Simulation summary

With HSE06, we obtain for trigonal cadmium manganese telluride CdMnTe₂ (P3m1, #156) (remark: not the ground state) a magnetic moment of 1.25 μB/atom.